Computed values

ωB97M-V/SMD//B3LYP-D4 with 12 explicit outer waters gives the reduction half-reaction [TiCl3(H2O)3]⁺ + e⁻ → [TiCl3(H2O)3] in water (remark: the method's mean absolute error on like measurements is 0.19 V) a standard reduction potential vs. SHE of 0.76 V.

ωB97M-V/SMD//B3LYP-D4 with 12 explicit outer waters predicts that the single-electron reduction of the [WO2Cl(OH)2(H2O)]⁻ anion to the [WOCl(OH)4]²⁻ dianion in aqueous solution (remark: the method's mean absolute error on like measurements is 0.19 V) has a standard reduction potential vs. SHE of -0.87 V.

ωB97M-V/C-PCM//B3LYP-D4 with no outer waters and a literature proton hydration energy predicts that the aqueous half-reaction [Ru(NH3)2(H2O)4]⁴⁺ + e⁻ ⇌ [Ru(NH3)2(H2O)4]³⁺ (remark: the same calculation in ωB97M-V/SMD missed its lab check) has a standard reduction potential vs. SHE of 3.76 V.

ωB97M-V/SMD//B3LYP-D4 with 12 explicit outer waters plus a DLPNO-CCSD(T) correction found without them gives the electrode reaction [TeOF5(OH)]²⁻ + 2H⁺ + 2e⁻ ⇄ [TeF5(OH)]²⁻ + H2O (aqueous) (remark: the method's mean absolute error on like measurements is 0.08 V) a standard reduction potential vs. SHE of 1.29 V.

ωB97M-V/SMD//B3LYP-D4 with no outer waters and a literature proton hydration energy gives the electrode reaction [Cu(C6H12NO4)(H2O)2]⁺ + e⁻ ⇄ [Cu(C6H12NO4)(H2O)] + H2O (aqueous) (ligand, in any protonation state: bicinate) (remark: this method missed its lab check; the method's mean absolute error on like measurements is 0.49 V) a standard reduction potential vs. SHE of 0.04 V.

PBE0-D3(BJ)/SMD//B3LYP-D4 with no outer waters predicts that the one-electron, one-H⁺ reduction of [TiOCl2(H2O)3] to [TiCl2(OH)(H2O)3] in aqueous solution (remark: the same calculation in ωB97M-V/SMD missed its lab check; the method's mean absolute error on like measurements is 0.38 V; a structure keeps a stray imaginary mode) has a standard reduction potential vs. SHE of 0.14 V.

ωB97M-V/C-PCM//B3LYP-D4 with no outer waters and a literature proton hydration energy predicts that the aqueous half-reaction [WO2F2(H2O)2] + e⁻ ⇌ [WOF2(OH)2]⁻ + H2O (remark: the same calculation in ωB97M-V/SMD missed its lab check) has a standard reduction potential vs. SHE of -0.28 V.

ωB97M-V/C-PCM//B3LYP-D4 with no outer waters predicts that aqueous [Sn(C6H5O7)(OH)3]²⁻ + 2 H⁺ + 2 e⁻ → [Sn(C6H4O7)(H2O)]²⁻ + 2 H2O (ligand, in any protonation state: citrate) (remark: the same calculation in ωB97M-V/SMD missed its lab check) has a standard reduction potential vs. SHE of 0.05 V.